DFT results

Crystal & Space group & Method & ε$_{static}$ (point-charge screening) \\
\hline
monoclinic ZnGeAsP & Cc & r2SCAN meta-GGA & 13.5 \\